Calculated properties

According to r2SCAN, Pd5B2 on O-terminated diamond(001) has a specific interface energy γ_i of -0.74 J/m².
At the r2SCAN+rVV10 level, cuprite Cu2O(111) with a hexagonal Ti(0001) overlayer shows a minimum atom–atom distance between film and substrate of 1.91 Å and an interfacial dipole energy of 0.12 eV.
According to r2SCAN+rVV10, the NiAl(110)–CeO2(111) interface has an interfacial distance of 1.39 Å.
According to r2SCAN with HSE06 band edges, PdSn on top of CdTe(110) (remark: this method failed its lab check) has an n-type SBH of 0.42 eV and a p-type SBH of 0.83 eV.
According to r2SCAN+rVV10, hexagonal AlN(10-10) with a tetragonal Ca4As2O(001) overlayer has an interface separation energy of 1.11 J/m², a minimum atom–atom distance between film and substrate of 2.32 Å and an interfacial dipole energy of -0.85 eV.
According to r2SCAN with hybrid band edges, GaN with an Al2Si2O7 overlayer (remark: a learned potential made the glass) has a VBO (barrier for holes) of 1.683 eV.
According to r2SCAN, Sn_Si substitutional defect at the C54 TiSi2(010)/Si(001) interface (1.35×10¹⁴ per cm²) (remark: an idealized interface; this method failed its lab check) has an electron barrier height of 0.25 eV and a Φ_Bp of 0.53 eV.
According to r2SCAN+rVV10, anti-ThCr2Si2-type La2BiO2(103) with a hexagonal TiB2(10-12) overlayer has an interface separation energy of 2.05 J/m², a minimum atom–atom distance between film and substrate of 1.93 Å and a Φ(TiB2) − Φ(La2BiO2) of -0.16 eV.
At the r2SCAN+rVV10 with HSE06 band edges level, ML WSe2 in contact with Nb(100) (remark: this method failed a lab check: a barrier's change between two contacts, against spectra) shows an n-type SBH of 0.589 eV and a p-type SBH of 1.16 eV.
At the r2SCAN+rVV10 with HSE06 band edges level, a film of 4H SiC(11-20) on tetragonal Cu2ZnGeS4(001) shows a hole barrier from SiC into Cu2ZnGeS4 of -0.10 eV and an electron barrier from Cu2ZnGeS4 into SiC of 1.38 eV.
At the r2SCAN+rVV10 with HSE06 band edges level, a film of tetragonal PbTiO3(100) on hexagonal Al5C3N(0001) shows a hole barrier from PbTiO3 into Al5C3N of -1.41 eV and an electron barrier from Al5C3N into PbTiO3 of -0.85 eV.
According to r2SCAN+rVV10 with HSE06 band edges, a film of orthorhombic Sr2Si(100) on tetragonal InGaSb2(100) [zincblende (110)] has a hole barrier from Sr2Si into InGaSb2 of -0.38 eV and an electron barrier from InGaSb2 into Sr2Si of 0.30 eV.
According to r2SCAN+rVV10, Cu(001) on MgTiO3(10−14) (ilmenite structure) has an interfacial distance of 1.55 Å.
At the r2SCAN with HSE06 band edges level, RhGe on 6H-SiC(0001) (remark: this method failed its lab check) shows an n-type SBH of 1.35 eV and a p-type SBH of 1.56 eV.
According to r2SCAN with HSE06 band edges, NiSb2 on AlGaN2(10-10) (remark: this method failed its lab check) has an n-type SBH of 1.98 eV and a p-type SBH of 2.21 eV.
At the r2SCAN+rVV10 with HSE06 band edges level, a film of cubic ZrO2(111) on cubic Rb2SnCl6(111) shows a hole barrier from ZrO2 into Rb2SnCl6 of 0.48 eV and an electron barrier from Rb2SnCl6 into ZrO2 of 1.70 eV.